First-principles data

Q: What does r²SCAN give for a (101)-oriented surface of zirconium copper germanide ZrCuGe2 [P4/nmm, No. 129]?
A: The WF is 4.90 eV.

Task: estimate the r²SCAN result for a (110)-oriented surface of intermetallic Fe8Co2Ga [C2/m, No. 12].
Answer: WF 3.84 eV

Task: estimate the r²SCAN result for a (211)-oriented surface of fcc cobalt.
Answer: WF 4.61 eV
In experiments on Co (fcc, Fm-3m), the work function is 5 eV.

Q: What does r²SCAN give for a (0001)-oriented surface of manganese germanide Mn5Ge3 [P6_3/mcm, No. 193]?
A: The WF is 3.99 eV.

Q: What does r²SCAN give for a (120)-oriented surface of intermetallic Zr2Ga3 [Fdd2, No. 43]?
A: The WF is 4.33 eV.

Task: estimate the r²SCAN result for a (105)-oriented surface of lanthanum platinum germanide LaPtGe2 [Immm, No. 71].
Answer: WF 3.66 eV

Q: What does r²SCAN give for the (001) surface of UNiAs2 [P4/nmm]?
A: The WF is 4.95 eV.

Task: estimate the r²SCAN result for a (102)-oriented surface of intermetallic BaIrGa6 [P4/mmm, No. 123].
Answer: WF 3.92 eV